Simulation summary

MgZnO2 [P3m1], Ag substituting for Zn, 1 in 9; r2SCAN; net spin moment of the cell 1 μB; largest spin moment on one atom 0.285 μB
BeGeAsP [#24]; PET-MAD-S 1.6 (machine-learned potential); volume 18.7 Å³ per atom
InAlPSb [R3m], (11-20) surface, 10.8 Å film; PBE+D3(BJ); electron affinity 4.14 eV
Mo<sub>2</sub>TiHfSi<sub>4</sub>(100) surface [#12], 18.8 Å film; r2SCAN (remark: doubtful); density of states within about 0.2 eV of the Fermi level 0.314 states/eV per atom
Zn<sub>4</sub>Pd<sub>3</sub>Ag [#166]; PBEsol; formation energy -0.34 eV per atom
tolbachite (CuCl2) [C2/m], sheet, 3 layers; r2SCAN+D3(BJ); electron affinity 6.36 eV
Y<sub>2</sub>SSe<sub>2</sub>(11-20) surface [#187], 4.4 Å film; GLLB-SC; calculated band gap 3.06 eV
tungsten disulfide [#194]; HSE06@PBE; calculated band gap 1.33 eV; vs lab value: band gap 1.35 eV (indirect)
MoOS(110) surface [#216], 9.8 Å film; PBE; largest spin moment on one atom 1.341 μB
Sn<sub>2</sub>CGe(11-20) surface [#160], 7.9 Å film; PBE; ionization energy 4.21 eV
V<sub>2</sub>CaAs<sub>2</sub> [#164]; PET-OMat-S (machine-learned potential) (remark: without LO-TO splitting); highest zone-center phonon 311 cm⁻¹
C40 niobium disilicide(0001) surface [#180], 6.6 Å film; PBE; work function 4.24 eV; vs lab value: NbSi2 (P6222): work function 4.18 eV (298 K)
Ni<sub>5</sub>Fe<sub>3</sub> [#10]; LDA; spin polarisation near the Fermi level -27.70 %; largest spin moment on one atom 2.298 μB
ordered PbTe<sub>0.5</sub>S<sub>0.5</sub>(11-20) surface [#166], 4.4 Å film; PBE; electron affinity 3.27 eV
Nb2CSb MAX phase [P63/mmc], (11-20) surface, 8.3 Å film; r2SCAN; density of states within about 0.2 eV of the Fermi level 0.579 states/eV per atom
ZrSSe [#156], two-dimensional structure, 3 layers; PET-OMAD-S+D3(BJ) (machine-learned potential); cleavage energy 0.76 J/m²